The band of the O-H stretch of weakly hydrogen-bonded OH bonded to Hf and Si (one mode per cell) at the reacting site after the step O-HfCl3* + tBuOH → O-HfCl2(OtBu)* + HCl (earlier: HfCl4 binds at O-H and loses Cl as HCl) on α-cristobalite SiO2(101) with 4.9 single silanols per nm² (1.6 nm² cell) was studied in DFT (PBEsol) (remark: not checked against measurements; the product may have lower forms; rough, from few k-points), where its sum of the two in-plane components of the infrared intensity per cell equals 440 km/mol.